DFT results

When an interstitial Co atom in c-silicon (charge +1, spin 1, about Td symmetry, nucleus: Si with 4 Si at 2.35 to 2.36 Å, 4.73 Å from the atom with the most spin, mean of 4 alike) is calculated with r2SCAN on HSE06 geometries (remark: the isotropic part lacks core polarization), the isotropic part of the ²⁹Si hyperfine tensor is 0.69 MHz and the anisotropic part b of the silicon-29 hyperfine interaction (where A∥ = a + 2b) is -0.15 MHz. We ran r2SCAN+rVV10 on bis(ethylcyclopentadienyl)ruthenium adsorbed on chlorinated monoclinic HfO2(-111), with 2.3 terminal Cl and 6.9 bridging Cl per nm² (1.31 nm² cell) (remark: includes the strain of a crowded layer) and found that its nearest-neighbor distance from the molecule's C to surface Cl is 3.13 angstrom and its net Bader charge on the adsorbed molecule is 0.01 e. We ran scalar-relativistic MP2 on an isolated pair of neutral Ba and Bi atoms (lowest electronic state found, head-on collision, by centre-of-mass energy) (remark: not checked against measurements) and found that its minimum interatomic separation R_min in a collision at 300 eV is 1.073 angstrom, its minimum interatomic separation R_min in a collision at 1000 eV is 0.799 angstrom and its minimum interatomic separation R_min in a collision at 3000 eV is 0.585 angstrom. We ran r2SCAN on a pair made of an interstitial O atom and an interstitial O atom in 4H-silicon carbide (4H polytype, charge 0, on the C site with 4 Si at 1.88 to 1.90 Å, atom: O with 1 C at 1.40 Å and 1 Si at 1.74 Å, part of the defect) and found that its QTAIM atomic charge of O in the ground state is -1.44 e. We ran r2SCAN on PBEsol geometries on Si lattice sites left vacant at random in hexagonal Pd2Si (palladium silicide) (No. 189) (37% of Si sites, equivalent to 12.2 per 100 total lattice sites) (remark: the lattice partly rebuilt itself on relaxing; a cell changed shape, which a film might not allow) and found that its N(E_F) is 0.38 states/(eV atom). When an O atom (bonded to 1 Ga and 2 Zn; 2.78 Å from the defect) at an O vacancy (charge 0; the missing O was bonded to 1 In and 3 Zn; nearest metals Zn at 1.6 Å, In at 1.6 Å, Zn at 2.3 Å, Zn at 3.0 Å and Zn at 3.1 Å) in low-density a-InGaZnO4 model with ρ = 4.75 g·cm⁻³ is calculated with r2SCAN (remark: not checked against measurements; a learned potential made the glass; includes a lasting rearrangement of the glass; with the core hole its sign may differ), the initial-state ΔBE(O 1s) vs. the O mean in the defect-free film is 0.12 eV and the initial-state O 1s core-level binding energy shift relative to the same atom in the defect-free structure is 0.34 eV. We ran PBEsol on a vacant Si site in rhombohedral CaSi2 (calcium disilicide) (No. 166) (remark: the same calculation in r2SCAN missed its lab check on diffusion in compounds) and found that its basal-plane migration energy is 0.05 eV and its Q⊥c (formation plus migration), stoichiometric crystal at 300 °C is 1.13 eV. We ran r2SCAN-D4//ωB97X-D3(BJ) on the gas-phase dissociative ionization e⁻ + i-C3F7 → C3F6⁺ + F + 2 e⁻ (parent molecule: heptafluoroisopropyl radical) (remark: not checked against measurements) and found that its 0 K thermochemical limit for the reaction is 13.12 eV. When the gas-phase electron–RhO(OH)2 collision process yielding the Rh(OH)2⁺ fragment ion, a neutral O atom and 2 free electrons is calculated with r2SCAN-D4//ωB97X-D3(BJ) (remark: not checked against measurements; a ground state's spin is unsure), the 0 K thermochemical limit for the reaction is 13.47 eV. We ran r2SCAN on Si at the symmetric Σ9 (221)[1-10] tilt GB in Ir (fcc) (interstitial site, solute coverage 4.51 atoms/nm²) and found that its nearest-neighbour Si–Ir spacing (minimum) is 2.30 angstrom, its min. Si-Si interatomic distance, d_min is 2.72 angstrom, its net atomic charge of the Si solute from Bader analysis is 1.78 e and its extra boundary-normal displacement of the grains compared with the clean boundary (positive = expansion) is 0.42 angstrom. When F atom elimination upon electron attachment to isolated CHF2CF2CH2F yielding CHF2CF2CH2⁻ as fragments held weakly together (parent molecule: 1,1,2,2,3-pentafluoropropane) is calculated with B2GP-PLYP-D3(BJ)//ωB97X-D3(BJ) (remark: not checked against measurements), the 0 K thermochemical limit for the reaction is 2.46 eV. We ran harmonic transition-state theory on optB88-vdW//rev-vdW-DF2 on SiI2(ads) → SiI(ads) + I(ads) on the Mo(111) surface (remark: the same calculation in rev-vdW-DF2 missed its lab check on barriers; the path may rise further; only an estimate, as no saddle converged; a reactant or product has no intact minimum; further bonds break past the saddle) and found that its log₁₀ of the forward rate constant k_f (s⁻¹) at 200 °C is 12.2, its log₁₀ of the forward rate constant k_f (s⁻¹) at 300 °C is 12.2, its log₁₀ of the forward rate constant k_f (s⁻¹) at 400 °C is 12.2 and its log10 of the reactive sticking probability at 300 °C is 0.0. When O-covered Rh(111) surface (atomic O adlayer) (in-plane cell area 1.01 nm²) is calculated with optB88-vdW//rev-vdW-DF2, the average formation energy per adsorbate with respect to O2 gas, 13.9 adsorbates/nm² is -1.52 eV and the average formation energy per adsorbate with respect to O2 gas, 15.9 adsorbates/nm² is -1.39 eV. When Mo(OH)Cl4* → MoCl4* + OH* on the Mo/N-terminated β-Mo2N(001) surface is calculated with harmonic transition-state theory on r2SCAN+rVV10//rev-vdW-DF2 (remark: the same calculation in rev-vdW-DF2 missed its lab check on barriers; may include the slab's own magnetism), the log₁₀ of the forward rate constant k_f (s⁻¹) at 200 °C is 2.8, the log₁₀ of the forward rate constant k_f (s⁻¹) at 300 °C is 4.6, the log₁₀ of the forward rate constant k_f (s⁻¹) at 400 °C is 5.9 and the log10(k_rev/s⁻¹) at 300 °C, per site at unit coverages is 0.8. When the removal of one surface atom as TiO2(g) on TiN(100) from a bare start, with 1.4 N per nm² substituted, each by 2 O (surface area of 0.71 nm² per cell) is calculated with r2SCAN+rVV10 (remark: not checked against measurements; a rebuilt layer, which a real surface needn't reach; an upper bound), the removal energy at the easiest site found, with any ligands taken from the surface is 8.87 eV. When SiF3I_ads → SiF3_ads + I_ads on silicon-terminated Mo3Si(110) is calculated with RPBE//rev-vdW-DF2 (remark: not checked against measurements), the surface reaction energy ΔE, each adsorbate in its own cell is -0.96 eV. We ran HSE06 on Ge substitutional at the S site of freestanding single-layer 1T-SnS2 (remark: the same atoms are lower as another defect; such sites, shapes and spins missed their lab check) and found that its Bader partial charge on the Ge atom, cell charge -1 is -0.01 e, its net magnetic moment from spin at q = -2 is 0.0 μB, its nearest-neighbor Ge–Sn distance in charge state -2 is 2.70 angstrom and its Bader partial charge on the Ge atom, cell charge -2 is 0.07 e. When dimethylbis(methylcyclopentadienyl)hafnium adsorbed on beta-Si3N4 (0001) with 6.0 OH and 6.0 NH groups per nm² (A = 1.50 nm² per cell) is calculated with transition-state theory on rev-vdW-DF2//r2SCAN+rVV10 (remark: not checked against measurements; the slab has a lower form), the Arrhenius activation energy of molecular desorption at 250 °C is 0.53 eV, the log10 of the molecular desorption rate constant in s⁻¹ at 150 °C is 11.6 and the log10 of the molecular desorption rate constant in s⁻¹ at 250 °C is 12.8. When the reaction Ga(C2H5)* + F* + C2H6(g) → Ga(C2H5)2* + HF(g) at a top Ga atom (originally bonded to 3 F and 2 O) on fluorinated β-Ga2O3(010), with 11.6 F per nm² (1.37 nm² cell) is calculated with r2SCAN+rVV10 (remark: not checked against measurements; a state may be metastable; the surface is metastable, as it has a lower form), the reaction energy for uptake of the ligand is 2.21 eV. When the gas-phase reaction Ti(N(CH3)2)3Cp → Ti(N(CH3)2)3 + Cp is calculated with r2SCAN-D4//PBE0-D3(BJ) (remark: not checked against measurements), the ΔH_rxn at 298 K is 332.7 kJ/mol. We ran r2SCAN on an O atom (bonded to 2 Ga and 2 Zn; 3.39 Å from the defect) at an O vacancy (charge 0; the missing O was bonded to 3 Ga; nearest metals Ga at 1.6 Å, Ga at 1.7 Å, Ga at 2.4 Å, Ga at 2.8 Å and Zn at 3.1 Å) in amorphous gallium zinc oxide with an atomic Ga:Zn ratio of 2:1 (remark: such values missed their lab check; a learned potential made the glass; includes a lasting rearrangement of the glass) and found that its nuclear quadrupole coupling constant C_Q of ¹⁷O is -3.49 MHz and its asymmetry parameter of the nuclear quadrupole interaction is 0.42. We ran LAK on r2SCAN geometries on a Zn atom (bonded to 4 O and 1 H; to 4 O without the defect; 1.96 Å from the defect) at interstitial H (charge -1; as H on metal; nearest metals Ga at 1.6 Å, Zn at 2.0 Å, Zn at 2.8 Å, Zn at 2.9 Å and Zn at 3.1 Å) in amorphous gallium zinc oxide with an atomic Ga:Zn ratio of 1:5 (remark: such values missed their lab check; a learned potential made the glass; usually not the lowest form at this charge; includes a lasting rearrangement of the glass) and found that its electric quadrupole interaction constant C_Q(⁶⁷Zn) is 20.2 MHz. When the bond scission of adsorbed AlH(CH3)2 that gives AlH(CH3)* and CH3* on the Al-terminated (110) surface of Al3Ti is calculated with rev-vdW-DF2 (remark: this method missed its lab check; no saddle was found on the path; the top lies below the separated reactants or products), the barrier along the proposed path, relative to the adsorbed reactant is 0.00 eV and the highest energy on the proposed pathway, relative to the vapour-phase reactant is -1.48 eV. When an N atom (in C11H24N3Zr; bonded to 2 C and Zr; N-C 1.44 to 1.45 Å, N-Zr 2.04 Å) of reacted ZrCp(NMe2)3 (turned into C11H24N3Zr (with H from the slab, on O)) on amorphous SiO2 with 4.1 OH per nm² (coverage 0.69 per nm²) is calculated with r2SCAN ΔSCF on r2SCAN+rVV10 geometries (remark: not checked against measurements; one small patch, and a learned potential made the glass; the surface is metastable, as it has a lower form; other products may be lower), the N 1s BE shift vs. N bonded to 2 C and Zr in ZrCp(NMe2)3(g) is 0.39 eV, the initial-state part of the N 1s shift (relative to N bonded to 2 C and Zr in gaseous ZrCp(NMe2)3) is 0.92 eV and the final-state (screening) part of the N 1s shift (relative to N bonded to 2 C and Zr in gaseous ZrCp(NMe2)3) is -0.53 eV. We ran harmonic transition-state theory on r2SCAN+rVV10//rev-vdW-DF2 on H loss from CH3CCH2* to give CH2CCH2* and H* on the N-terminated (10-11) facet of epsilon-TaN (remark: the same calculation in rev-vdW-DF2 missed its lab check on barriers) and found that its log₁₀ of the forward rate constant k_f (s⁻¹) at 200 °C is 10.0, its log₁₀ of the forward rate constant k_f (s⁻¹) at 300 °C is 10.5, its log₁₀ of the forward rate constant k_f (s⁻¹) at 400 °C is 10.9 and its log10(k_rev/s⁻¹) at 300 °C, per site at unit coverages is 2.4. When a Ga atom (bonded to 4 O; to 5 O without the defect; 2.86 Å from the defect) at an O vacancy (charge +2; the missing O was bonded to 1 Ga and 3 Zn; nearest metals Zn at 2.1 Å, Zn at 2.4 Å, Ga at 2.5 Å, Ga at 2.9 Å and Zn at 3.2 Å) in amorphous In-Ga-Zn oxide (In:Ga:Zn = 1:3:6) is calculated with LAK on r2SCAN geometries (remark: such values missed their lab check; a learned potential made the glass; the structure isn't a minimum in HSE06; includes a lasting rearrangement of the glass), the ⁷¹Ga C_Q is -21.1 MHz. We ran HSE06 on r2SCAN geometries on the ISF in Cd0.75Zn0.25Te (zinc blende, random alloy, (111) fault plane) (neglecting segregation) (remark: the same calculation in r2SCAN missed its lab check) and found that its fault energy is 10.9 mJ/m². When gaseous YHCl (name: chlorohydridoyttrium) is calculated with ωB97M-V//ωB97X-D3(BJ) (remark: not checked against measurements), the AIE is 6.34 eV. We ran LDA on m-phase ZrO2 (space group P21/c) with 12.5% Ce on the cation sublattice in a clustered, adjacent-site configuration (unstrained Zr28Ce4O64 supercell) (remark: not checked against measurements) and found that its energy referenced to the polar Pca21 structure is -10.7 meV per formula unit. We ran CCSD(T)//ωB97X-D3(BJ) on the process e⁻ + Au(N2) → Au⁻ + N2 (DEA, gas phase) (remark: not checked against measurements) and found that its 0 K thermochemical limit for the reaction is -2.26 eV. When an interstitial Ba atom in organosilicate glass (SiCOH) with 25% CH2 bridges (charge state q = +1, electron chemical potential at midgap, average over the cells' most stable sites) is calculated with HSE06 on r2SCAN geometries (remark: not checked against measurements; the glass is a bond-switching model), the E_sol (ref. free Ba atom) is -2.20 eV. When the reaction Si-O + H2O → Si-OH + H-O of one molecule with one Si-O bond in amorphous Si40O40N18C10H14 cell representing SiOCN with 11 at.% H (single representative site, bond length 1.66 Å, bond angle 120° at the leaving O, nearest neighbors 2 O, 1 N and 1 C for the attacked Si and 2 Si for the leaving O) is calculated with r2SCAN+rVV10 (remark: this method missed its lab check on reaction energies; the glass is a bond-switching model; the attacked bond doesn't fully break), the product-state energy with the free molecule plus empty glass as the zero of energy (negative = more stable) is 0.97 eV.